| Formula | System | Method | Remark | Result |
|---|---|---|---|---|
| gaseous NiHCl(CO)3 | - | ωB97X-D3(BJ) | - | permanent dipole moment 4.06 D |
| iron–zirconium neutral-atom pair in isolation | lowest electronic state found, positive if the Zr end is positive | scalar-relativistic r2SCAN | - | dipole moment at R = 1.2 Å 1.37 D; dipole moment at R = 1.3 Å 1.29 D; dipole moment at R = 1.4 Å 1.31 D; dipole moment at R = 1.5 Å 1.42 D; dipole moment at R = 1.6 Å 1.57 D; dipole moment at R = 1.8 Å 1.99 D |
| gaseous SiCl3(NH2) | - | PBE0-D3(BJ) | - | permanent dipole moment 2.35 D; HOMO level -8.40 eV; calculated HOMO-LUMO separation 7.85 eV; ZPE correction to the electronic energy 83.2 kJ/mol; standard molar entropy at 298 K 359 J/(mol K); strongest IR band position (harmonic) 592 cm^-1 |
| an isolated pair of neutral O and Pt atoms | lowest electronic state found, positive if the Pt end is positive | scalar-relativistic r2SCAN | - | dipole moment at R = 0.5 Å -3.97 D; dipole moment at R = 0.6 Å -3.18 D; dipole moment at R = 0.7 Å -2.70 D; dipole moment at R = 0.8 Å -2.74 D; dipole moment at R = 0.9 Å -2.80 D; dipole moment at R = 1 Å -2.50 D |
| gaseous SiCl3(iPr-amd) | iPr-amd: N,N'-diisopropylacetamidinato | PBE0-D3(BJ) | - | permanent dipole moment 7.10 D; HOMO level -7.04 eV; calculated HOMO-LUMO separation 6.22 eV; ZPE correction to the electronic energy 662.0 kJ/mol; standard molar entropy at 298 K 569 J/(mol K); strongest IR band position (harmonic) 1534 cm^-1 |
| gaseous Co(CO)(NO)(PF3) | name: carbonyl(nitrosyl)(trifluorophosphine)cobalt | ωB97M-V without VV10//ωB97X-D3(BJ) | spin-contaminated | total dipole moment 1.89 D |
| rhodium–lutetium neutral-atom pair in isolation | lowest electronic state found, positive if the Lu end is positive | scalar-relativistic r2SCAN | - | dipole moment at R = 0.8 Å 3.37 D; dipole moment at R = 0.9 Å 2.05 D; dipole moment at R = 1 Å 2.44 D; dipole moment at R = 1.1 Å 2.20 D; dipole moment at R = 1.2 Å 1.72 D; dipole moment at R = 1.3 Å 1.36 D |
| helium–strontium neutral-atom pair in isolation | lowest electronic state found, positive if the Sr end is positive | scalar-relativistic r2SCAN | - | dipole moment at R = 1.3 Å 0.80 D; dipole moment at R = 1.4 Å 0.09 D; dipole moment at R = 1.5 Å -0.54 D; dipole moment at R = 1.6 Å -1.08 D; dipole moment at R = 1.8 Å -1.85 D; dipole moment at R = 2 Å -2.26 D |